CdSnPAs (space group P1), neutral P vacancy, 32-atom cell / DFT-PBEsol (remark: doubtful) / total spin magnetic moment of the cell 0.295 Bohr magnetons / highest spin moment of any atom 0.028 Bohr magnetons
tetragonal Ga2Se2Te (space group I41md), As dopant on a Te site (As_Te), 1-in-6 replacement / DFT-PBEsol / total spin magnetic moment of the cell 1 Bohr magnetons / highest spin moment of any atom 0.402 Bohr magnetons
CsCl-type CoSi (space group Pm-3m), Nb dopant on a Co site (Nb_Co), 6.25% Nb-doped / DFT (LDA) (remark: doubtful) / total spin magnetic moment of the cell 3.428 Bohr magnetons / highest spin moment of any atom 0.554 Bohr magnetons
scrutinyite-type O2Sn, Cu dopant on a Sn site (Cu_Sn), 1-in-16 replacement / DFT-r2SCAN / total spin magnetic moment of the cell 1 Bohr magnetons / highest spin moment of any atom 0.529 Bohr magnetons
Ba3NiO4 (space group R-3c), Zn substituting for Ni, 1 in 4 / r2SCAN+rVV10 / total spin magnetic moment of the cell 6 Bohr magnetons / highest spin moment of any atom 1.399 Bohr magnetons
CaIrO3-type F3NaZn, neutral antisite Zn on the Na sublattice (Zn_Na), simulation box of 30 atoms / AM05+U (remark: doubtful) / total spin magnetic moment of the cell 0.481 Bohr magnetons / highest spin moment of any atom 0.181 Bohr magnetons
Zr3VN4 (space group R-3m), Ti substituting for V, 1 in 4 / DFT-r2SCAN (remark: doubtful) / total spin magnetic moment of the cell 5.637 Bohr magnetons / highest spin moment of any atom 1.855 Bohr magnetons
CdS (space group R3m), neutral H interstitial, 24-atom cell / r2SCAN+D3(BJ) (remark: doubtful: the moment doesn't fit the electron count, so bands are partly filled on this k-mesh) / total spin magnetic moment of the cell 0.778 Bohr magnetons / highest spin moment of any atom 0.149 Bohr magnetons
tetragonal LaVO4 (space group I41/amd), Sr substituting for V, 1 in 6 / DFT-PBEsol / total spin magnetic moment of the cell 3 Bohr magnetons / highest spin moment of any atom 0.873 Bohr magnetons
CaCr2HfO6 (space group R3), neutral Cr vacancy (site 2 of 2), 40-atom cell / DFT-PBEsol / total spin magnetic moment of the cell 0.000 Bohr magnetons / highest spin moment of any atom 2.315 Bohr magnetons
triclinic PSbSnSr2 (space group P-1), Cd dopant on a Sb site (Cd_Sb), 1-in-6 replacement / DFT-r2SCAN / total spin magnetic moment of the cell 1 Bohr magnetons
cubic inverse perovskite Ca3GeO, Zr dopant on a Ca site (Zr_Ca), 1-in-21 replacement / r2SCAN+rVV10 / total spin magnetic moment of the cell 1.926 Bohr magnetons / highest spin moment of any atom 0.809 Bohr magnetons